gallium on the silicon site near the interface of Si3N4 on polar-face GaN, 5.6 Å into amorphous Si3N4 from interface 1 (Ga face, (0001), of GaN), site bonded to 4 N / HSE06 (remark: one site in one model; a metastable level; this method missed its lab check) / 0/-1 trap level above the GaN valence band edge: 1.51 eV / Ec − E(0/-1), GaN: 1.70 eV / (0/-1) charge transition level above the VBM of amorphous Si3N4: 1.14 eV / (0/-1) charge transition level below the CBM of amorphous Si3N4: 3.31 eV
an N vacancy near the interface of Al2O3 on GaN(0001), 4.1 Å into the GaN from interface 1, the Ga face, (0001), of GaN against Al2O3 / HISS (remark: one site in one model; the same calculation in HSE06 missed its lab check) / +3/+1 trap level above the GaN valence band edge: 0.90 eV / +1/0 trap level above the GaN valence band edge: 3.49 eV / 0/-1 trap level above the GaN valence band edge: 3.54 eV
missing N atom near the interface of a SiO2 film on GaN(1-100), at a depth of 0.5 Å in the GaN from interface 1 / HSE06 (remark: one site in one model; a metastable level; the defect moves or rebonds away from this site; includes a wider rearrangement of the stack; this method missed its lab check) / +3/+2 trap level above the GaN valence band edge: 2.08 eV
single aluminum vacancy near the interface of fully strained Al0.25Ga0.75N on (0001)-oriented GaN, 1.0 Å inside Al0.25Ga0.75N, measured from interface 2 with the N-polar (000-1) face of GaN, bonded to 4 N / HSE06 (remark: one site in one model; this method missed its lab check) / 0/-1 trap level above the GaN valence band edge: 1.37 eV / Ec − E(0/-1), GaN: 1.84 eV / 0/-1 trap level above the Al0.25Ga0.75N valence band edge: 1.59 eV / Ec − E(0/-1), Al0.25Ga0.75N: 2.12 eV / -1/-2 trap level above the GaN valence band edge: 1.76 eV / Ec − E(-1/-2), GaN: 1.45 eV
(V_N + H) near the interface of GaN(0001) with overlying Al2SiO5, 1.5 Å deep in GaN, interface 1, Ga-face (0001) GaN/Al2SiO5 / r²SCAN (remark: one site in one model; the passivant doesn't stay bonded at the defect; includes a wider rearrangement of the stack; its depth differs with its charge; the same calculation in HSE06 missed its lab check) / +4/+2 trap level above the GaN valence band edge: 1.21 eV / +2/0 trap level above the GaN valence band edge: 2.00 eV
H interstitial defect near the HfO2–GaN(0001) interface, GaN side of interface 1 ((0001) Ga face, adjoining HfO2), distance 2.5 Å, bonded neighbors 1 N for charge +1 and 3 Ga for charge -1 / HSE06 (remark: one site in one model; one charge is only metastable; this method missed its lab check) / +1/0 trap level above the GaN valence band edge: 3.79 eV / Ec − E(+1/0), GaN: -0.58 eV / (+1/0) charge transition level above the VBM of amorphous HfO2: 4.87 eV / (+1/0) charge transition level below the CBM of amorphous HfO2: 0.68 eV